Computed values

RPBE on rescaled r2SCAN geometries predicts that a free-standing 1.78 nm thick (101) film of WSi2 [No. 139] (18 atomic layers, both faces Si-terminated and cut 0.99 Å above the next W layer, 300 K, current along [1-1-1]) (remark: not checked against measurements) has a ballistic Landauer conductance per unit width at μ − EF = -0.2 eV of 8.93 G₀/nm, a ballistic Landauer conductance per unit width at μ − EF = -0.1 eV of 8.34 G₀/nm, a ballistic Landauer conductance per unit width at μ − EF = +0.1 eV of 6.37 G₀/nm and a ballistic Landauer conductance per unit width at μ − EF = +0.2 eV of 4.87 G₀/nm. scalar-relativistic r2SCAN gives an isolated pair of neutral Rh and Hg atoms (lowest electronic state found, spin-unrestricted) an expectation value of the S² operator with the atoms 2.6 Å apart of 3.76.